{"compound": "SnSSe", "system": "sheet, on the lattice of WSSe", "method": "PBEsol", "lowest optical phonon frequency at Γ (imaginary shown as negative) [1/cm]": 73.47}
{"compound": "MgO2Sn", "system": "free-standing 2D crystal", "method": "revPBE+D3(BJ)", "remark": "doubtful", "CBM depth below vacuum [eV]": 1.08}
{"compound": "ordered Mg0.5Zn0.5Te0.25Se0.75", "space_group": "Fmm2", "method": "PBE", "remark": "without LO-TO splitting", "highest phonon wavenumber at q = 0 (without LO–TO splitting) [1/cm]": 285}
{"compound": "Cl2F2Ti", "space_group": "Cmmm", "system": "(010) biaxial strain, ε = +0.5%", "method": "rev-vdW-DF2", "remark": "doubtful", "electron effective mass [m0]": 1.49}